DFT results

EuZnTe2 in R-3m / DFT-PBE / E_form -0.8 eV atom⁻¹
W4SeTe7 in P3m1 / PET-OMat-S (machine-learned potential) (remark: doubtful: it includes the strain energy of another functional's geometry) / E_form -0.1 eV atom⁻¹
InBSb2 in Cm / MACE-MPA-0 (machine-learned potential) / E_form 0.5 eV atom⁻¹
CuMnVO4 in Cmcm / PBE+U / E_form -1.9 eV atom⁻¹